DFT results

| compound | space group | functional | result |
|---|---|---|---|
| silver orthovanadate (Ag3VO4) | Pmn2_1, #31 | r²SCAN | nearest neighbours (V–O) 1.71 Å; nearest neighbours (Ag–O) 2.26 Å |
| La2Ni3AlSn4 | P-4m2, #115 | r²SCAN | nearest neighbours (Ni–Sn) 2.52 Å; nearest neighbours (Al–Sn) 2.69 Å; nearest neighbours (La–Sn) 3.35 Å |
| Tl2PaTaO8 | Cmmm, #65 | r²SCAN | nearest neighbours (Ta–O) 1.98 Å; nearest neighbours (Pa–O) 2.10 Å; nearest neighbours (Tl–O) 2.21 Å |
| Rb2NpBr4Cl2 | C2/m, #12 | r²SCAN+U | nearest neighbours (Np–Cl) 2.59 Å; nearest neighbours (Np–Br) 2.78 Å; nearest neighbours (Rb–Cl) 3.37 Å |
| CaPtAuSb2 | P2_1/m, #11 | r²SCAN | nearest neighbours (Pt–Sb) 2.60 Å; nearest neighbours (Au–Sb) 2.79 Å; nearest neighbours (Ca–Au) 3.20 Å |
| NbVAs | Pnma, #62 | r²SCAN | nearest neighbours (V–As) 2.46 Å; nearest neighbours (Nb–As) 2.65 Å |
| Ag2Mg2TeO6 | C2/m, #12 | r²SCAN | nearest neighbours (Te–O) 1.89 Å; nearest neighbours (Mg–O) 2.07 Å; nearest neighbours (Ag–O) 2.10 Å |
| LaZn4Ga2 | Cmmm, #65 | r²SCAN | nearest neighbours (Ga–Ga) 2.52 Å; nearest neighbours (Zn–Ga) 2.53 Å; nearest neighbours (La–Ga) 3.25 Å |
| C11H14N4O2 | P1 | r²SCAN+rVV10 | nearest neighbours (H–N) 1.02 Å; nearest neighbours (C–H) 1.07 Å; nearest neighbours (C–N) 1.34 Å; nearest neighbours (C–O) 1.42 Å |
| BaHfSeS2 | P4/mmm | r²SCAN+rVV10 | nearest neighbours (Hf–S) 2.48 Å; nearest neighbours (Hf–Se) 2.62 Å; nearest neighbours (Ba–Se) 3.51 Å |
| Ag2PdGeSe4 | I-4, #82 | r²SCAN+rVV10 | nearest neighbours (Ge–Se) 2.40 Å; nearest neighbours (Pd–Se) 2.47 Å; nearest neighbours (Ag–Se) 2.59 Å |
| Cu5Mn2O10 | P-1, #2 | r²SCAN+U | nearest neighbours (Mn–O) 1.64 Å; nearest neighbours (Cu–O) 1.87 Å |
| Hf5Fe4In | P4/mmm, #123 | r²SCAN | nearest neighbours (Hf–Fe) 2.68 Å; nearest neighbours (Hf–In) 3.11 Å |
| C28H30N4NiO8 | P-1 | r²SCAN+rVV10 | nearest neighbours (H–O) 0.97 Å; nearest neighbours (N–H) 1.02 Å; nearest neighbours (H–C) 1.08 Å; nearest neighbours (C–O) 1.25 Å; nearest neighbours (N–C) 1.33 Å; nearest neighbours (C–C) 1.38 Å |
| SrMg6Au4 | P-6m2, #187 | r²SCAN | nearest neighbours (Mg–Au) 2.74 Å; nearest neighbours (Sr–Au) 3.46 Å |
| C20H20Cu5N6O14 | P-1 | r²SCAN+rVV10 | nearest neighbours (O–H) 0.97 Å; nearest neighbours (C–H) 1.08 Å; nearest neighbours (C–O) 1.25 Å; nearest neighbours (N–N) 1.32 Å; nearest neighbours (C–C) 1.38 Å; nearest neighbours (Cu–O) 1.89 Å |
| KCo2ScCl8 | C2/m, #12 | r²SCAN+U+rVV10 | nearest neighbours (Co–Cl) 2.20 Å; nearest neighbours (Sc–Cl) 2.46 Å; nearest neighbours (K–Cl) 3.17 Å |
| half-Heusler ScAuPb | - | r²SCAN | nearest neighbours (Au–Pb) 2.85 Å; nearest neighbours (Sc–Au) 2.85 Å |
| RbAgRhCl6 | P312 | r²SCAN+rVV10 | nearest neighbours (Rh–Cl) 2.34 Å; nearest neighbours (Ag–Cl) 2.61 Å; nearest neighbours (Rb–Cl) 3.22 Å |
| Ba2OBrF | P3m1 | r²SCAN+rVV10 | nearest neighbours (Ba–O) 2.44 Å; nearest neighbours (Ba–F) 2.57 Å; nearest neighbours (Ba–Br) 3.38 Å |
| Mn3O2F4 | C2, #5 | r²SCAN+U | nearest neighbours (Mn–O) 1.89 Å; nearest neighbours (Mn–F) 1.98 Å |
| K2BaHgCl6 | R3, #146 | r²SCAN+rVV10 | nearest neighbours (Hg–Cl) 2.65 Å; nearest neighbours (Ba–Cl) 2.98 Å; nearest neighbours (K–Cl) 3.04 Å |
| CaMg2Ga4 | C2/c, #15 | r²SCAN | nearest neighbours (Ga–Ga) 2.48 Å; nearest neighbours (Mg–Ga) 2.79 Å; nearest neighbours (Ca–Ga) 3.19 Å |
| CaCe2Se2F4 | I4/mmm, #139 | r²SCAN | nearest neighbours (Ca–F) 2.40 Å; nearest neighbours (Ce–F) 2.58 Å; nearest neighbours (Ce–Se) 3.01 Å |